Crystal, Space group, Case, Theory, Remark, Total magnetic moment per cell [Bohr magnetons], Largest single-site spin moment (m_max) [Bohr magnetons]
Cu2CdSiS2Se2, C2, "Ga substituting for Cd, 1 in 4", r2SCAN+D3(BJ)-ATM, doubtful, 0.111, 0.026
calcite-type NiCO₃, -, "neutral C self-interstitial, 40-atom host supercell", PBEsol+U, not the ground state, 16, 1.750
K2P2O5F2, C2/c, "neutral K vacancy, 44-atom cell", r2SCAN+rVV10, -, 1, 0.109
CsCdN₃O₆, R3, "S atom occupying a N lattice site, 8.33% S-doped", DFT-PBEsol, -, 1, 0.157
K2UO4, I4/mmm, "neutral K vacancy, 35-atom cell", DFT-PBEsol, "doubtful: the moment doesn't fit the electron count, so bands are partly filled on this k-mesh", 0.715, 0.033
TiO₂-II, -, "Rh atom occupying a Ti lattice site, substitution level 1/8", DFT-r2SCAN, -, 1, 0.537
AgCuCdSiSe4, I-4, "Bi substituting for Cd, 1 in 4", DFT-r2SCAN, doubtful, 0.185, 0.068
CuHg₂GaTe₄, I4̄2m, "Ni atom occupying a Cu lattice site, substitution level 1/4", r2SCAN+rVV10, -, 1.073, 0.810
chalcopyrite CuGaS₂, -, "Pd atom occupying a Cu lattice site, substitution level 1/8", DD-PBE0, -, 1, 0.458
Al3As2Sb, Pm, "neutral As vacancy (site 4 of 4), 48-atom cell", MS-PBEl, -, 0.997, 0.077
Pb₃O₄, Pbam, "As atom occupying a Pb lattice site (site 1 of 2), substitution level 1/12", DFT-r2SCAN, doubtful, 0.333, 0.061
Li3BiO4, P2/c, "F substituting for O (6-fold site), 4.17% F", DFT-PBEsol, -, 0.984, 0.202